DFT results

Formula & Symmetry & System & Theory & Remark & Result \\
\hline
ordered YAl$_{0.5}$In$_{0.5}$N$_2$ & Pmm2 & - & PET-OMAD-S (machine-learned potential) & doubtful: the cell and its end members may not have kept one structure & E$_{mix}$ (ref. Y$_3$InN$_4$ and Al$_3$InN$_4$, both Pmmm) 93.39 meV per atom \\
RuNiSi4 & P4/mmm & (101) surface, 6.4 Å film & PET-MAD-S 1.6 (machine-learned potential) & - & surface energy 1.2 J m⁻² \\
ordered MoS$_{0.5}$Se$_{1.5}$ & P3m1 & Sc-on-Mo substitution (next to 6 Se), substitution level 1/8 & LDA & doubtful & total magnetization of the cell 0.001 Bohr magnetons; maximum site-projected spin moment 0.000 Bohr magnetons \\
GaAl$_6$P$_5$As$_2$ & R3m & neutral As-on-P antisite (site 1 of 5), simulation box of 42 atoms & HSE06 & - & computed maximum bandgap in the neighbourhood of the Fermi energy 1.987 eV; computed E$_{gap}$ (HOMO-LUMO) 1.987 eV \\
ThTe$_2$I$_2$ & C2/m & freestanding sheet, 1L & LDA & - & electron affinity 4.3 eV \\
B2 MgAu & Pm-3m & - & LDA & - & density of states N(E) averaged over approximately E$_F$ ± 0.2 eV 0.272 states/eV per atom; Fermi-surface average of v$_F$ 13.06 10⁵ m/s \\
HfPtS$_4$ & - & freestanding sheet & r²SCAN & - & unit-cell parameter a 3.593 Å; cell parameter along the b axis 5.976 Å; mean distance to the closest neighbouring atom 2.440 Å; out-of-plane distance between the outermost atoms 2.908 Å; Hf–neighbour distance averaged over the 6 closest atoms 2.538 Å \\
LiAgBe2P2 & P4mm & - & PET-OMat-S (machine-learned potential) & - & cell volume per atom 14 Å³/atom \\
nickel diarsenide (NiAs$_2$) & Fm$\bar{3}$m & (111) face, 13.4 Å slab & PBEsol & - & vacuum work function 4.8 eV \\
ordered YScAl$_{0.5}$In$_{0.5}$N$_3$ & P2/m & - & MACE-MPA-0 (machine-learned potential) & - & bulk modulus B$_0$ 181 GPa \\
Na$_6$Li$_2$HfO$_6$ & P1 & - & PBEsol & - & cell volume per atom 12 Å³/atom \\
hafnium trisulphide (HfS$_3$) & P2$_1$/m & freestanding sheet, 1L & optB86b-vdW & - & electron affinity 5.0 eV \\
Sc$_5$InN$_6$(010) slab & C2/m & 4.8 Å slab & PBE & - & vacuum work function 3.5 eV \\
ZnWO4 & P2/c & Bi substituting for Zn, 1 in 4 & LDA & - & total magnetization of the cell 0.902 Bohr magnetons; maximum site-projected spin moment 0.205 Bohr magnetons \\
CoRu & Cmcm & (001) surface, 5.9 Å film & PBEsol & - & mean distance to the closest neighbouring atom 2.397 Å; slab thickness d between the centres of the outermost atoms 4.046 Å; minimum nearest-neighbour distance 2.316 Å \\
CoNiSi$_4$ & C2/m & - & optB88-vdW & - & density of states N(E) averaged over approximately E$_F$ ± 0.4 eV 0.198 states/eV per atom \\
ordered Pb$_2$SnSe$_{0.5}$S$_{0.5}$Te$_2$ & Cm & - & PBEsol & doubtful: the gap is so narrow that the bands may be inverted & CBM effective mass 0.13 m₀ \\
PbSiC$_2$ & R3m & Sb-on-Pb substitution, biaxially strained by -1% in the ordered crystal's own (0001) plane, 1 out of 7 & PBE & - & unit-cell parameter a 3.384 Å; cell parameter along the c axis 17.09 Å; avg. dopant–NN distance (4 neighbors) 2.129 Å; lattice volume change on a per-atom basis 0.133 % \\
ordered Sn$_{0.1}$Ge$_{0.1}$Si$_{0.8}$ & R3m & neutral Si vacancy (site 8 of 8), simulation box of 30 atoms & PBE & - & mean outward relaxation of the nearest neighbours around the defect -0.264 Å; maximum displacement of a host atom from its unrelaxed position 0.273 Å \\
AlCu(100) slab & C2/m & 11.3 Å slab & LDA & doubtful: it includes the strain energy of another functional's geometry & surface energy 1.5 J m⁻² \\
ordered Mg$_{0.4}$Hg$_{0.2}$Zn$_{0.4}$Te & Cm & neutral Te vacancy (site 4 of 5), 30-atom supercell, referenced to the pure elements & LDA & doubtful: it includes the strain energy of another functional's geometry & E$_f$ 3.4 eV \\
ordered MgSn$_{0.5}$Si$_{0.5}$N$_2$(100) slab & I$\bar{4}$ & 11.8 Å slab & PBEsol & - & electron affinity 5.1 eV \\
ordered Zr$_{0.5}$Ti$_{0.5}$O$_2$(001) slab & P2/c & 10.2 Å slab & PBEsol & - & valence band maximum below the vacuum level 6.1 eV \\
ordered Hf$_{0.5}$Ti$_{0.5}$MoC$_2$ & C2/m & - & PET-OMAD-S (machine-learned potential) & - & cell volume per atom 11 Å³/atom \\
ordered In$_{0.5}$Ga$_{0.5}$S$_{0.75}$Se$_{0.25}$ & P3m1 & Cl-on-S substitution (site 3 of 3), substitution level 1/12 & LDA & - & computed maximum bandgap in the neighbourhood of the Fermi energy 0.464 eV; computed E$_{gap}$ (HOMO-LUMO) 0.000 eV \\
L12 CdPt$_3$(111) slab & - & 9.2 Å slab & PBEsol & - & mean distance to the closest neighbouring atom 2.766 Å; slab thickness d between the centres of the outermost atoms 7.415 Å; minimum nearest-neighbour distance 2.751 Å \\
A15 trivanadium silicide & - & neutral Si-on-vanadium antisite, simulation box of 32 atoms & r2SCAN+rVV10 & - & density of states N(E) averaged over approximately E$_F$ ± 0.4 eV 0.977 states/eV per atom \\
ordered W$_{0.5}$Mo$_{0.5}$S$_{1.5}$Se$_{0.5}$ & P3m1 & neutral W vacancy, 24-atom supercell, referenced to the pure elements & PBE+D3(BJ) & - & E$_f$ 6.4 eV \\
ordered Mg$_{0.5}$Zn$_{1.5}$Sn$_{0.5}$Si$_{0.5}$O$_4$ & R3m & - & PBEsol & doubtful & reciprocal of the direction-averaged inverse hole effective mass 1.353 m₀ \\
MoSeTe & R3m & - & LDA & - & reciprocal of the direction-averaged inverse hole effective mass 1.047 m₀; Hill shear modulus 38.62 GPa; Young's modulus E in the Hill approximation 93.98 GPa; C$_{11}$ 165.9 GPa; C$_{12}$ 39.61 GPa \\
ordered W$_{0.5}$Mo$_{0.5}$SeTe & P3m1 & neutral Mo-on-Te antisite (next to 3 Mo), simulation box of 24 atoms & rev-vdW-DF2 & - & mean outward relaxation of the nearest neighbours around the defect -0.099 Å; maximum displacement of a host atom from its unrelaxed position 0.114 Å \\
ordered Ge$_{0.5}$Sn$_{0.5}$O$_2$ & Cmmm & neutral Ge vacancy, simulation box of 24 atoms & r²SCAN & - & mean outward relaxation of the nearest neighbours around the defect 0.153 Å; maximum displacement of a host atom from its unrelaxed position 0.248 Å \\